## CuNi8F24 (space group P1)
r²SCAN results
incompressibility: 60 GPa